First-principles data

Calculations on orthorhombic Rb3As9P2 in Pbcn, No. 60 with r²SCAN+rVV10 yield a shear modulus of 4 GPa and a Young's modulus of 11 GPa.
With r²SCAN+U, we obtain for monoclinic NaCa2Ni2V2O8(AsO4) in P21/c, No. 14 a shear modulus of 45 GPa and a Young's modulus of 117 GPa.